First-principles data

crystal  space group  theory  result
α-(UO2)2(C2O4)(OH)2·2H2O  -  r²SCAN+rVV10  energy above hull 43 meV/atom; cohesive energy 5.33 eV/atom; density 4.61 g/cm³; formation energy with spin-orbit coupling -1.901 eV/atom
C17H19ClN2O3  C2  r²SCAN+rVV10  energy above hull 210 meV/atom; cohesive energy 4.84 eV/atom; density 1.50 g/cm³
LiFeGeO4  Imma  r²SCAN+U  nearest neighbours (Ge–O) 1.88 Å; nearest neighbours (Li–O) 1.93 Å; nearest neighbours (Fe–O) 2.02 Å
Ba2Ir3O8  C2/m  r²SCAN  distance to the next valence band of its spin 0.04 eV
YHfCo2  P4/mmm  r²SCAN  reflectance (450 nm) 45 %; reflectance (550 nm) 46 %; reflectance (633 nm) 46 %; reflectance (650 nm) 46 %
HfCoNiZn  F-43m  r²SCAN  calculated band gap 0.0 eV
Ba4SrFe3O12  Im-3m  r²SCAN+U  nearest neighbours (Fe–O) 1.77 Å; nearest neighbours (Sr–O) 2.32 Å; nearest neighbours (Ba–O) 2.89 Å
Cu2NiIrO6  R3  r²SCAN+U  states at Fermi level with spin-orbit coupling 0.16 per eV per atom